{"compound": "AlBAs2", "space_group": "R3m", "system": "+3% uniaxial strain along [0001]", "method": "PBE", "calculated band gap [eV]": 0.2}
{"compound": "rhombohedral Ga4N3As", "space_group": "R3m", "method": "r2SCAN", "calculated band gap [eV]": 0.0}
{"compound": "SnGeO4", "space_group": "P321", "system": "at 0.5 GPa", "method": "HSE06@PBE", "calculated band gap [eV]": 4.0}
{"compound": "rhombohedral SnI2", "space_group": "R-3m", "method": "rVV10", "calculated band gap [eV]": 1.6, "experiment": "SnI2 (C2/m): band gap = 2.4 eV"}
{"compound": "B2 MnNi", "space_group": "Pm-3m", "system": "(110) biaxial strain, ε = +1.2%", "method": "PBEsol", "remark": "not the ground state", "calculated band gap [eV]": 0.0, "experiment": "unstrained MnNi (L1_0, P4/mmm): band gap = 0 eV (a metal, no gap)"}
{"compound": "NaPt3Al", "space_group": "P6/mmm", "system": "+1% uniaxial strain along [0001]", "method": "TPSS", "calculated band gap [eV]": 0.0}
{"compound": "trigonal Cd2HgZnTe4", "space_group": "P3m1", "system": "P3m1-type order, 40% pairs of dissimilar atoms", "method": "LDA", "remark": "doubtful: the result may owe much to the strain of another method's geometry", "calculated band gap [eV]": 0.0}
{"compound": "wurtzite SiC", "system": "applied [1-100]–[0001] shear of +1.5%", "method": "GFN1-xTB (tight binding)", "calculated band gap [eV]": 2.7, "experiment": "unstrained SiC (2H, P63mc): band gap = 3.2 eV"}
{"compound": "SrZnOsO4", "space_group": "I4mm", "system": "at 3 GPa", "method": "AM05", "calculated band gap [eV]": 0.0}
{"compound": "trigonal MgZnSe2", "space_group": "P3m1", "method": "HSE06@PBE", "calculated band gap [eV]": 2.7}
{"compound": "Al5Ga3N8", "space_group": "P-4", "system": "-3.6% biaxial strain in the (100) plane, other dimensions held", "method": "HSE06@PBE", "calculated band gap [eV]": 4.6}
{"compound": "VSn2S6", "system": "atomically thin sheet, biaxial strain ε∥ = -1%", "method": "PBE", "remark": "doubtful", "calculated band gap [eV]": 0.0}